Ca2Ag12Al5 (space group R-3m) by r²SCAN -> magnetic moment 0.00 μB per atom
CuZn35O36 (space group P3m1) by r²SCAN -> computed electronic band gap 0.51 eV
MnP-type palladium monosilicide(012) surface (space group Pnma) by r²SCAN -> workfunction 4.65 eV
Cd4BeS5 (space group I-4) by r²SCAN -> density 4.54 g/cc, formation energy ΔE_cp relative to the most competing phases 25 meV/atom, energy of cohesion 3.15 eV atom⁻¹
CaSn4Te5 (space group I4/mmm), temperature: 300, doping: 20 by r²SCAN -> complexity factor (n-type, 10²⁰ carriers/cm³, 300 K) 3.9, peak σS² along the most favorable axis relative to σS² along the least favorable axis at equal n-type doping (300 K) 3.0, Fermi surface complexity factor at 300 K for a hole concentration of 10²⁰ cm⁻³ 7.6, p-type power factor anisotropy at 300 K (best-axis peak over worst-axis value at the same doping) 1.5
Mg2Ru5B4(100) surface (space group Pbam) by r²SCAN -> surface energy σ 2.14 J/m2
ScV3O9 (space group C2/c) by r²SCAN -> density 2.66 g/cc, formation energy ΔE_cp relative to the most competing phases -3 meV/atom, energy of cohesion 6.14 eV atom⁻¹
Ir16Si15Sb (space group Cm), dilute Sb solute by r²SCAN -> dopant heat of solution ΔH_sol 0.38 eV, dissolution energy per dopant atom at saturation 0.80 eV, ΔV per solute atom 8.4 Å^3, binding energy E_bind between a dopant atom and a vacancy 0.48 eV